With r2SCAN+rVV10, we obtain for the reaction P-O + H2S → P-SH + H-O of one molecule with one P-O bond in Si28B6P4O75 glass (a borophosphosilicate with Si, B and P in the atomic proportions 14:3:2) (precursor complex for attack on P bonded to 4 O at one representative 1.59 Å bond, leaving O bonded to 1 P and 1 Si, 129° bond angle at that O) (remark: the glass is a bond-switching model) an atoms-in-molecules (AIM) charge on the P undergoing attack of 3.76 e, a net atomic charge of the leaving O from Bader analysis of -1.60 e, a Bader charge of the sulfur from the molecule of 0.09 e and a Bader charge on the transferred H atom of -0.03 e.